{"compound": "PbZnO₂", "space_group": "P4mm, no. 99", "method": "rev-vdW-DF2", "electron band mass [m_0]": 0.72}